First-principles data

Formula & System & Theory & Remark & Adsorption energy before reaction (negative if bound) [eV] & Reaction energy (from the separated reactants to the separated products) [eV] & Reaction energy (from the separated reactants to the adsorbed products, before desorption) [eV] & Desorption energy of the gaseous product [eV] \\
\hline
silicon (100)-(2×1) surface, dimer dangling bonds each saturated by one H & reaction Si-H* + SiH3(NiPr2) → Si-SiH3* + HNiPr2 (ligand exchange on a hydrogen-ended surface), slab model with a 1.18 nm² lateral cell & rev-vdW-DF2//r2SCAN+rVV10 & not checked against measurements & -0.44 & -0.06 & -0.33 & 0.27 \\
α-cristobalite SiO2(101) with 4.9 F per nm² & etch step (*O)SiF3 + FNO(g) → *ONO + SiF4(g) (FNO breaking the last Si-O back bond; once the site has reacted with 2 HF), 1.63 nm² cell & HSE06-D3(BJ)//r2SCAN+rVV10 with a ωB97M-V cluster correction & not checked against measurements & -0.43 & 0.06 & -0.17 & 0.23 \\